First-principles data

| formula | system | functional | remark | result |
|---|---|---|---|---|
| a-In–Ga–Zn–O with cation ratio In:Ga:Zn = 3:1:1 | O atom (bonded to 2 In, 1 Ga and 1 Zn; to 2 In and 2 Zn without the defect; 2.77 Å from the defect) at interstitial H (charge -1; as a hydroxyl; nearest metals In at 2.7 Å, In at 2.8 Å, In at 2.9 Å, In at 3.0 Å and Zn at 3.1 Å) | r2SCAN | not checked against measurements; a learned potential made the glass; metals trap two of the electrons, and in HSE06 such forms are almost never as stable as charge +1; includes a lasting rearrangement of the glass; without the cell's charged background, about 0.2 eV higher per unit of positive charge; with the core hole its sign may differ | initial-state chemical shift of the O 1s binding energy from its mean in the defect-free film -0.17 eV; initial-state oxygen 1s core-electron binding energy minus that of the same atom without the defect -0.07 eV |
| amorphous InGaZnO₄ | O atom (bonded to 3 In and 1 Zn; 2.37 Å from the defect) at interstitial H (charge -1; as H on metal; nearest metals Zn at 1.8 Å, In at 1.8 Å, In at 2.6 Å, In at 3.2 Å and Ga at 3.3 Å) | r2SCAN | not checked against measurements; a learned potential made the glass; usually not the lowest form at this charge; includes a lasting rearrangement of the glass; without the cell's charged background, about 0.2 eV higher per unit of positive charge; with the core hole its sign may differ | initial-state chemical shift of the O 1s binding energy from its mean in the defect-free film -0.16 eV; initial-state oxygen 1s core-electron binding energy minus that of the same atom without the defect 0.01 eV |
| amorphous In-Ga oxide (In:Ga = 2:1) | O atom (bonded to 3 In and 1 Ga; 3.61 Å from the defect) at an O vacancy (charge +2; the missing O was bonded to 2 In and 1 Ga; nearest metals Ga at 1.8 Å, In at 2.5 Å, In at 2.6 Å, In at 2.9 Å and In at 3.4 Å) | r2SCAN | not checked against measurements; a learned potential made the glass; includes a lasting rearrangement of the glass; without the cell's charged background, about 0.2 eV higher per unit of positive charge; with the core hole its sign may differ | initial-state chemical shift of the O 1s binding energy from its mean in the defect-free film 0.54 eV; initial-state oxygen 1s core-electron binding energy minus that of the same atom without the defect 0.15 eV |
| a-In–Ga–Zn–O with cation ratio In:Ga:Zn = 1:3:2 | O atom (neighbours Ga at 1.87 Å (which has 4 O), In at 2.08 Å (5 O), In at 2.48 Å (6 O)), melt-quench model no. 1, without defects | r2SCAN | not checked against measurements; a learned potential made the glass | initial-state chemical shift of the O 1s binding energy from its mean in the defect-free film -0.54 eV |
| amorphous In-Ga-Zn oxide (In:Ga:Zn = 5:1:3) | O atom (bonded to 3 In; 2.91 Å from the defect) at an O vacancy holding one H (charge +1; as H on metal; the missing O was bonded to 2 In, 1 Ga and 1 Zn; nearest metals In at 2.0 Å, In at 2.2 Å, Zn at 2.5 Å, Ga at 2.8 Å and Zn at 3.6 Å) | r2SCAN | not checked against measurements; a learned potential made the glass; the structure isn't a minimum in HSE06; without the cell's charged background, about 0.2 eV higher per unit of positive charge; with the core hole its sign may differ | initial-state chemical shift of the O 1s binding energy from its mean in the defect-free film -0.46 eV; initial-state oxygen 1s core-electron binding energy minus that of the same atom without the defect -0.04 eV |
| a-In–Ga–Zn–O with cation ratio In:Ga:Zn = 3:1:2 | O atom (bonded to 1 In and 2 Ga; 3.94 Å from the defect) at interstitial H (charge -1; as H on metal; nearest metals In at 1.7 Å, Ga at 1.9 Å, Zn at 2.9 Å, Ga at 3.0 Å and Ga at 3.2 Å) | r2SCAN | not checked against measurements; a learned potential made the glass; usually not the lowest form at this charge; without the cell's charged background, about 0.2 eV higher per unit of positive charge; with the core hole its sign may differ | initial-state chemical shift of the O 1s binding energy from its mean in the defect-free film 0.09 eV; initial-state oxygen 1s core-electron binding energy minus that of the same atom without the defect -0.46 eV |
| amorphous In-Ga-Zn oxide (In:Ga:Zn = 10:1:1) | O atom (bonded to 2 In and 1 Ga; 2.98 Å from the defect) at an O vacancy holding one H (charge -1; as H on metal; the missing O was bonded to 3 In; nearest metals In at 2.1 Å, In at 2.1 Å, In at 3.1 Å, In at 3.6 Å and Ga at 3.7 Å) | r2SCAN | not checked against measurements; a learned potential made the glass; it may ionize in a larger cell; metals trap two of the electrons, and in HSE06 such forms are almost never as stable as charge +1; includes a lasting rearrangement of the glass; without the cell's charged background, about 0.2 eV higher per unit of positive charge; with the core hole its sign may differ | initial-state chemical shift of the O 1s binding energy from its mean in the defect-free film -0.10 eV; initial-state oxygen 1s core-electron binding energy minus that of the same atom without the defect 0.00 eV |
| amorphous In-Ga-Zn oxide (In:Ga:Zn = 4:2:3) | O atom (bonded to 2 In and 2 Zn; 3.64 Å from the defect) at interstitial H (charge -1; as a hydroxyl; nearest metals In at 2.6 Å, In at 2.7 Å, In at 3.0 Å, Zn at 3.0 Å and In at 3.2 Å) | r2SCAN | not checked against measurements; a learned potential made the glass; metals trap two of the electrons, and in HSE06 such forms are almost never as stable as charge +1; without the cell's charged background, about 0.2 eV higher per unit of positive charge; with the core hole its sign may differ | initial-state chemical shift of the O 1s binding energy from its mean in the defect-free film 0.12 eV; initial-state oxygen 1s core-electron binding energy minus that of the same atom without the defect -0.14 eV |